Simulation summary

Calculations on a shorted capacitor of wurtzite Ga0.67Sc0.33N (0001) between V-ended VN(111) electrodes (8 cation planes thick, ordered alloy with zigzag chains of the rarer cation, rock-salt VN strained to fit the film, single domain, at the interface that the polarization points away from) with r²SCAN+rVV10 (remark: not checked against measurements; an interface reacted) yield an areal density of contacts from the film's Sc to the electrode's V of 10.6 per nm², a shortest length of contacts from the film's Sc to the electrode's V of 2.86 Å and a mean length of contacts from the film's Sc to the electrode's V of 2.92 Å.